RbZnP (space group P-6m2, #187) by MACE-MPA-0 (machine-learned potential) (remark: without LO-TO splitting) -> highest Γ-point phonon frequency 271 cm^-1
ZrTeS₄ (space group P2/m, #10) by MACE-MPA-0+D3(BJ) (machine-learned potential) (remark: without LO-TO splitting) -> highest Γ-point phonon frequency 306 cm^-1
PdSeI₂ (space group P-1, #2) by MACE-MPA-0+D3(BJ) (machine-learned potential) (remark: without LO-TO splitting) -> highest Γ-point phonon frequency 206 cm^-1
HfSnPtS6 (space group P312) by rVV10 (remark: without LO-TO splitting) -> highest Γ-point phonon frequency 322 cm^-1
Ru4Ir4Co (space group I4/mmm) by PET-OMat-S (machine-learned potential) (remark: without LO-TO splitting) -> highest Γ-point phonon frequency 231 cm^-1
SrHfPd₂ (space group P4/mmm, #123) by MACE-MPA-0 (machine-learned potential) (remark: without LO-TO splitting) -> highest Γ-point phonon frequency 141 cm^-1
TiNb₂C (space group P6₃/mmc, #194) by PBEsol (remark: without LO-TO splitting) -> highest Γ-point phonon frequency 631 cm^-1
FrNbF6 (space group R-3) by PET-MAD-S 1.6 (machine-learned potential) (remark: without LO-TO splitting) -> highest Γ-point phonon frequency 630 cm^-1
RhCu₂Al₃ (space group P4/mmm, #123) by PBEsol (remark: without LO-TO splitting) -> highest Γ-point phonon frequency 352 cm^-1
MgNiP (space group P4/nmm, #129) by MACE-MPA-0 (machine-learned potential) (remark: without LO-TO splitting) -> highest Γ-point phonon frequency 320 cm^-1
Zr₂Pd₄ZnAl (space group P-3m1, #164) by PET-OMat-S (machine-learned potential) (remark: without LO-TO splitting) -> highest Γ-point phonon frequency 304 cm^-1
V5Sn (space group Cmmm) by PET-OMAD-S (machine-learned potential) (remark: without LO-TO splitting) -> highest Γ-point phonon frequency 322 cm^-1
Cs₃GaF₆ (space group R-3, #148) by PBEsol (remark: without LO-TO splitting) -> highest Γ-point phonon frequency 502 cm^-1
CoPtCu₂ (space group P4mm, #99) by EAM (force field) (remark: without LO-TO splitting) -> highest Γ-point phonon frequency 275 cm^-1
Hf3S2SeTe3 (space group R3) by rVV10 (remark: without LO-TO splitting) -> highest Γ-point phonon frequency 265 cm^-1
YRuO3 (space group Pnma) by MACE-MPA-0 (machine-learned potential) (remark: without LO-TO splitting) -> highest Γ-point phonon frequency 512 cm^-1
Rh2PdSn (space group I4/mmm) by PBEsol (remark: without LO-TO splitting) -> highest Γ-point phonon frequency 225 cm^-1
InAl₂NP₂ (space group Imm2, #44) by SevenNet-0 (machine-learned potential) (remark: without LO-TO splitting) -> highest Γ-point phonon frequency 561 cm^-1
NbFe₂In (space group Fm-3m, #225) by PBEsol (remark: without LO-TO splitting) -> highest Γ-point phonon frequency 256 cm^-1
TaCuZn₂ (space group P4/mmm, #123) by PBEsol (remark: without LO-TO splitting) -> highest Γ-point phonon frequency 227 cm^-1
Hf₂ZrC₂N (space group P3m1, #156) by PBEsol (remark: without LO-TO splitting) -> highest Γ-point phonon frequency 651 cm^-1
ordered GaP₀.₄Sb₀.₆ (space group Imm2, #44) by PET-OMAD-S (machine-learned potential) (remark: without LO-TO splitting) -> highest Γ-point phonon frequency 345 cm^-1
Zr3RuFe2 (space group P4/mmm) by PET-OMat-S (machine-learned potential) (remark: without LO-TO splitting) -> highest Γ-point phonon frequency 253 cm^-1
Sc4FeZn3 (space group P4/mmm) by r2SCAN (remark: without LO-TO splitting) -> highest Γ-point phonon frequency 298 cm^-1
Mg₂Cd₃S₄Te (space group R3m, #160) by PET-OMat-S (machine-learned potential) (remark: without LO-TO splitting) -> highest Γ-point phonon frequency 358 cm^-1
ZrNiGe (space group P6₃mc, #186) by PBEsol (remark: without LO-TO splitting) -> highest Γ-point phonon frequency 263 cm^-1
Ti₃AlO (space group Cmcm, #63) by PBEsol (remark: without LO-TO splitting) -> highest Γ-point phonon frequency 544 cm^-1
Ti₂NbMo₃ (space group Amm2, #38) by PET-OMat-S (machine-learned potential) (remark: without LO-TO splitting) -> highest Γ-point phonon frequency 267 cm^-1
Pt₅Al (space group P-62m, #189) by PBEsol (remark: without LO-TO splitting) -> highest Γ-point phonon frequency 220 cm^-1
W₂Mo₃S₂Se₈ (space group Cm, #8) by PET-MAD-S 1.6+D3(BJ) (machine-learned potential) (remark: without LO-TO splitting) -> highest Γ-point phonon frequency 395 cm^-1
BaLa₂Pt (space group R-3m, #166) by PET-MAD-S 1.6 (machine-learned potential) (remark: without LO-TO splitting) -> highest Γ-point phonon frequency 118 cm^-1
La₂CuSn₆ (space group Amm2, #38) by SevenNet-l3i5 (machine-learned potential) (remark: without LO-TO splitting) -> highest Γ-point phonon frequency 208 cm^-1